First-principles data

Cu2TiTe3 (P21/m), using the Cu2ZrTe3 cell parameters / r2SCAN+D3(BJ) / mean distance to the closest neighbouring atom: 2.603 Å / ⟨d_NN⟩ (Ti site, 10-fold coordination): 2.892 Å
MoPd (Pm-3m) / WC / calculated bandgap: 0.00 eV